| crystal | system | method | remark | initial-state O 1s binding-energy shift (relative to its element's mean in the defect-free film) [eV] | initial-state O 1s binding-energy shift (relative to the same atom without the defect) [eV] |
|---|---|---|---|---|---|
| a-InGaZnO4 (low density, 4.75 g/cc) | O atom (bonded to 2 In and 1 Zn; 3.73 Å from the defect) at interstitial H (charge -1; as a hydroxyl; nearest metals Zn at 2.4 Å, In at 2.5 Å, Zn at 2.5 Å, Zn at 2.9 Å and Ga at 3.1 Å) | r²SCAN | not checked against measurements; a learned potential made the glass; metals trap two of the electrons, and in HSE06 such forms are almost never as stable as charge +1; without the cell's charged background, about 0.2 eV higher per unit of positive charge; with the core hole its sign may differ | -0.31 | 0.02 |